| Compound | Space group | measured | Method | Formation energy [eV/atom] |
|---|---|---|---|---|
| hexagonal La<sub>3</sub>PdPt<sub>2</sub>In<sub>3</sub> | No. 189 | - | r2SCAN | -1.05 |
| K2 Mo1 Rb1 S4 | #5 | - | r2SCAN+rVV10 | -1.15 |
| hexagonal Sc<sub>4</sub>GaGeN<sub>2</sub> | No. 187 | - | r2SCAN | -1.39 |
| tetragonal SrEuTiO<sub>4</sub> | No. 107 | - | r2SCAN | -3.35 |
| monoclinic Li<sub>3</sub>Ce<sub>2</sub>ZrSe<sub>6</sub> | No. 12 | - | r2SCAN | -1.77 |
| hexagonal BaSb | No. 187 | - | r2SCAN+rVV10 | -1.20 |
| tetragonal La<sub>5</sub>SnGe<sub>2</sub> | No. 140 | - | r2SCAN | -0.85 |
| orthorhombic Ba<sub>2</sub>AgZn<sub>2</sub> | No. 38 | - | r2SCAN | -0.18 |
| cubic Zr<sub>4</sub>Cu<sub>2</sub>C | No. 227 | - | r2SCAN | -0.39 |
| La9In4C | I4/m | - | r2SCAN | -0.48 |
| hexagonal Ba<sub>3</sub>ZnRu<sub>2</sub>O<sub>9</sub> | No. 194 | - | r2SCAN | -2.13 |
| orthorhombic rubidium sesquioxide | No. 43 | Rb2O3 (I-43d): formation enthalpy -527.5 kJ/mol, or -1.093 eV/atom (298 K) | r2SCAN | -1.01 |
| triclinic C<sub>9</sub>H<sub>12</sub>ClCuN<sub>5</sub>O<sub>6</sub> | No. 2 | - | r2SCAN+rVV10 | -0.28 |
| orthorhombic ordered VW<sub>0.75</sub>Mo<sub>0.25</sub> | No. 47 | - | r2SCAN | -0.09 |
| rhombohedral La<sub>2</sub>Mn<sub>2</sub>Zn<sub>15</sub> | No. 166 | - | r2SCAN | -0.27 |
| tetragonal YTaGe | No. 129 | - | r2SCAN | -0.70 |
| Y5BS4 | I4/m | - | r2SCAN | -1.98 |
| orthorhombic AsOF | No. 33 | - | r2SCAN+rVV10 | -1.73 |
| rhombohedral MnIn<sub>2</sub>SnO<sub>6</sub> | No. 148 | - | r2SCAN+U | -1.87 |
| Zr4C2PS | P-6m2 | - | r2SCAN | -1.39 |
| hexagonal Zr<sub>10</sub>Ga<sub>3</sub>Bi<sub>3</sub> | No. 189 | - | r2SCAN | -0.53 |
| monoclinic InRuF<sub>6</sub> | No. 12 | - | r2SCAN+rVV10 | -2.28 |
| C4H14Cl4N2Sn | P21/c | - | r2SCAN+rVV10 | -0.46 |
| trigonal Hf<sub>2</sub>Ni<sub>4</sub>ZnAl | No. 164 | - | r2SCAN | -0.54 |